{"formula": "chalcopyrite CuInSe2", "case": "Gd_In, 1 of 8 replaced", "xc": "HSE06 hybrid DFT", "theoretical width of the largest electronic gap close to E_F [eV]": 0.922, "theoretical HOMO-LUMO gap [eV]": 0.922, "total spin moment m_s of the cell [Bohr magnetons]": 7, "max. atomic spin moment m_s [Bohr magnetons]": 6.895, "lab value": "undoped CuInSe2 (chalcopyrite, I-42d): band gap = 1.04 eV"}
{"formula": "PdCo3SiGe3", "sg": "Cm", "case": "Pt substituting for Pd, 1 in 4", "xc": "HSE06 hybrid DFT", "DOS within ~0.4 eV of E_F [states/eV per atom]": 0.282}